## Pt3Ni5 (I-4m2)
HSE06 hybrid DFT results
remark: doubtful: the cell isn't fully relaxed
volume: 13.1 Å³/atom

## CsOsF6 (R-3m), +0.5% uniaxial strain along [1-100]
AM05 results
volume: 18.9 Å³/atom

## Nb3Mo13 (Amm2), biaxially strained by -2.4% in the (001) plane
r2SCAN meta-GGA results
volume: 15.6 Å³/atom

## TiCrIr6 (P-6m2)
SevenNet-0 (machine-learned potential) results
volume: 14.3 Å³/atom